First-principles data

Calculations on Co5Pd [P-6m2] with mBEEF yield a magnetic moment per atom of 1.53 μB/atom.